Calculated properties

r²SCAN run on orthorhombic Al₄AsBi₃ in Pmm2 finished: theoretical Eg = 0.25 eV